Computed values

Calculations on Na on Mg's site next to a vacancy of Mg in MgO (Fm-3m) (charge +1, spin 2, about C2v symmetry, nucleus: O with 6 Mg at 2.07 to 2.14 Å, 2.81 Å from the atom with the most spin, mean of 2 alike) with HSE06 yield a PAW-sphere p spin population of the atom of 0.054 electrons.

With HSE06, we obtain for palladium replacing aluminum (Pd_Al) in alpha-aluminium oxide (R-3c, no. 167) (charge 0, spin 1/2, about C1 symmetry, nucleus: O with 3 Al at 1.83 to 1.97 Å and 1 Pd at 1.98 Å, 1.98 Å from the atom with the most spin) a PAW-sphere p spin population of the atom of 0.012 electrons.

With HSE06, we obtain for molybdenum replacing titanium (Mo_Ti) in tetragonal strontium titanium oxide (I4/mcm, no. 140) (charge 0, spin 1, about C4h symmetry, nucleus: O with 1 Ti at 1.88 Å, 1 Mo at 2.02 Å and 4 Sr at 2.78 to 2.80 Å, 2.02 Å from the atom with the most spin, mean of 2 alike) (remark: some of the distortion may be the host's own) a PAW-sphere p spin population of the atom of 0.007 electrons.

Calculations on a phosphorus vacancy defect next to nitrogen replacing phosphorus (v_P–N_P) in 3C-gallium(III) phosphide (charge 0, spin 1/2, about C1 symmetry, nucleus: N with 4 Ga at 2.03 to 2.06 Å, part of the defect, 2.06 Å from the atom with the most spin) with HSE06 (remark: this charge is never the stable one) yield a PAW-sphere p spin population of the atom of 0.044 electrons.

Calculations on titanium replacing hafnium next to tin replacing hafnium (Ti_Hf–Sn_Hf) in monoclinic hafnium dioxide (charge +1, spin 1/2, about C1 symmetry, nucleus: O with 3 Hf at 2.15 to 2.24 Å and 1 Ti at 2.24 Å, 2.83 Å from the atom with the most spin) with HSE06 yield a PAW-sphere p spin population of the atom of 0.017 electrons.

With HSE06, we obtain for zirconium replacing indium next to zinc replacing indium (Zr_In–Zn_In) in bixbyite indium sesquioxide (Ia-3, no. 206) (charge +1, spin 1/2, on the In site with 6 O at a mean 2.19 Å and the In site with 6 O at a mean 2.19 Å, about C1 symmetry, nucleus: O with 3 In at 2.17 to 2.27 Å, with the most spin) a PAW-sphere p spin population of the atom of 0.672 electrons.

Calculations on Ti on Hf's site next to a vacancy of Hf in HfSiO4 (I41/amd) (charge -1, spin 1/2, about C1 symmetry, nucleus: O with 1 Si at 1.63 Å and 2 Hf at 2.11 to 2.33 Å, 2.69 Å from the atom with the most spin) with HSE06 (remark: this charge is never the stable one) yield a PAW-sphere p spin population of the atom of 0.034 electrons.

With HSE06, we obtain for phosphorus replacing silicon next to magnesium replacing silicon (P_Si–Mg_Si) in β-trisilicon tetranitride (charge 0, spin 1/2, about C1 symmetry, nucleus: N with 1 P at 1.69 Å and 2 Si at 1.78 Å, 2.9 Å from the atom with the most spin) a PAW-sphere p spin population of the atom of 0.031 electrons.

With HSE06, we obtain for an oxygen vacancy defect next to scandium replacing zirconium (v_O–Sc_Zr) in baddeleyite (zirconium oxide) (charge 0, spin 1/2, on the O site with 3 Zr at a mean 2.09 Å, about C1 symmetry, nucleus: O with 3 Zr at 2.11 to 2.30 Å and 1 Sc at 2.22 Å, 4.44 Å from the atom with the most spin) a PAW-sphere p spin population of the atom of 0.013 electrons.

With HSE06, we obtain for carbon replacing nitrogen next to beryllium replacing boron (C_N–Be_B) in hexagonal boron nitride (at the measured lattice, charge 0, spin 1, about C2v symmetry, nucleus: N with 3 B at 1.44 to 1.46 Å, 2.4 Å from the atom with the most spin, mean of 2 alike) (remark: the ground state is unsure) a PAW-sphere p spin population of the atom of 0.055 electrons.

Calculations on osmium replacing aluminum (Os_Al) in wurtzite aluminium nitride (charge -2, spin 3/2, about C3v symmetry, nucleus: N with 3 Al at 1.83 Å and 1 Os at 2.21 Å, 2.21 Å from the atom with the most spin, mean of 3 alike) with HSE06 yield a PAW-sphere p spin population of the atom of 0.048 electrons.

Calculations on tin replacing silicon next to sulfur replacing oxygen (Sn_Si–S_O) in low quartz (silicon dioxide) (charge -1, spin 1/2, about C1 symmetry, nucleus: O with 1 Si at 1.57 Å and 1 Sn at 2.00 Å, 2.0 Å from the atom with the most spin) with HSE06 yield a PAW-sphere p spin population of the atom of 0.005 electrons.

With HSE06, we obtain for Ru on Ga's site in wurtzite GaN (P63mc) (charge -1, spin 2, about Cs symmetry, nucleus: N with 3 Ga at 1.89 to 1.91 Å and 1 Ru at 2.16 Å, 2.16 Å from the atom with the most spin) (remark: the ground state is unsure) a PAW-sphere p spin population of the atom of 0.077 electrons.

Calculations on N on O's site next to Ta on Hf's site in HfZrO4 (Pc) (polar orthorhombic phase, Hf and Zr in alternate (001) planes, charge +1, spin 1/2, on the O site with 2 Hf and 1 Zr at a mean 2.11 Å, about C1 symmetry, nucleus: O with 1 Ta at 2.15 Å, 2 Zr at 2.17 to 2.31 Å, 1 Hf at 2.18 Å and 1 O at 2.46 Å, 2.63 Å from the atom with the most spin) with HSE06 (remark: this charge is never the stable one) yield a PAW-sphere p spin population of the atom of 0.037 electrons.

Calculations on an oxygen vacancy defect next to sodium replacing zinc (v_O–Na_Zn) in wurtzite zinc(II) oxide (charge 0, spin 1/2, about Cs symmetry, nucleus: O with 4 Zn at 1.94 to 1.99 Å, 1.94 Å from the atom with the most spin, mean of 2 alike) with HSE06 (remark: this charge is never the stable one) yield a PAW-sphere p spin population of the atom of 0.019 electrons.

Calculations on nitrogen replacing oxygen next to fluorine replacing oxygen (N_O–F_O) in zircon (ZrSiO4) (charge +1, spin 1/2, about Cs symmetry, nucleus: N with 1 Si at 1.74 Å and 2 Zr at 2.22 to 2.30 Å, part of the defect and with the most spin) with HSE06 yield a PAW-sphere p spin population of the atom of 0.543 electrons.

Calculations on silicon replacing yttrium (Si_Y) in bixbyite yttrium(III) oxide (charge 0, spin 1/2, on the Y site with 6 O at a mean 2.28 Å, about C1 symmetry, nucleus: O with 1 Si at 1.66 Å and 3 Y at 2.52 to 2.75 Å, 2.65 Å from the atom with the most spin) with HSE06 (remark: this charge is never the stable one) yield a PAW-sphere p spin population of the atom of 0.007 electrons.

Calculations on a gallium vacancy defect next to sulfur replacing oxygen (v_Ga–S_O) in β-gallia (charge 0, spin 1/2, on the Ga site with 4 O at a mean 1.84 Å and the O site with 3 Ga at a mean 1.87 Å, about C1 symmetry, nucleus: O with 3 Ga at 1.83 to 1.99 Å, 3.14 Å from the atom with the most spin) with HSE06 (remark: a lower, rearranged state exists) yield a PAW-sphere p spin population of the atom of 0.018 electrons.

Calculations on sulfur replacing carbon next to beryllium replacing silicon (S_C–Be_Si) in 4H-carborundum (4H polytype, charge +1, spin 1/2, on the hexagonal site of Si and the quasi-cubic site of C, about C1 symmetry, nucleus: Be with 2 C at 1.77 Å and 1 S at 2.09 Å, part of the defect, 2.08 Å from the atom with the most spin) with HSE06 yield a PAW-sphere p spin population of the atom of 0.033 electrons.

With HSE06, we obtain for a vacancy of O next to a vacancy of O in InGaZnO4 (P2/m) (Ga and Zn ordered in rows, charge +1, spin 1/2, on the O site with 3 In and 1 Zn at a mean 2.12 Å and the O site with 3 In and 1 Zn at a mean 2.12 Å, about C2h symmetry, nucleus: O with 1 Ga at 1.95 Å and 3 In at 2.18 to 2.26 Å, 2.18 Å from the atom with the most spin, mean of 4 alike) (remark: this charge is never the stable one) a PAW-sphere p spin population of the atom of 0.018 electrons.